DD-r2SCANH with spin-orbit coupling predicts that CsLiZn₂Te₃ in #131 has a DD-r²SCANH E_g(min. direct) − E_g(fundamental) of 0.20 eV.

DD-r2SCANH with spin-orbit coupling gives Tl₃VO₄ in #44 a DD-r²SCANH E_g(min. direct) − E_g(fundamental) of 0.25 eV.

DD-r2SCANH with spin-orbit coupling gives SbSe₂ in #12 a DD-r²SCANH E_g(min. direct) − E_g(fundamental) of 0.08 eV.

DD-r2SCANH predicts that ScAl(BO₃)₂ in #148 has a DD-r²SCANH E_g(min. direct) − E_g(fundamental) of 0.32 eV.

DD-r2SCANH with spin-orbit coupling predicts that InNbO₃ in #160 has a DD-r²SCANH E_g(min. direct) − E_g(fundamental) of 0.25 eV.

DD-r2SCANH gives Al₂H₃F₃ in #155 a DD-r²SCANH E_g(min. direct) − E_g(fundamental) of 0.05 eV.

DD-r2SCANH with spin-orbit coupling gives In₂Al₃Sb₅ in #20 a DD-r²SCANH E_g(min. direct) − E_g(fundamental) of 0.03 eV.

DD-r2SCANH predicts that KBO₂ in #167 has a DD-r²SCANH E_g(min. direct) − E_g(fundamental) of 0.00 eV.

DD-r2SCANH with spin-orbit coupling predicts that AlSbO₄ in #65 has a DD-r²SCANH E_g(min. direct) − E_g(fundamental) of 0.00 eV.

DD-r2SCANH with spin-orbit coupling predicts that LiZnInAsP in Pmm2 has a DD-r²SCANH E_g(min. direct) − E_g(fundamental) of 0.00 eV.

DD-r2SCANH with spin-orbit coupling predicts that BiAsO4 in P21/c has a DD-r²SCANH E_g(min. direct) − E_g(fundamental) of 0.09 eV.

DD-r2SCANH with spin-orbit coupling predicts that NaMoIO₆ in #18 has a DD-r²SCANH E_g(min. direct) − E_g(fundamental) of 0.03 eV.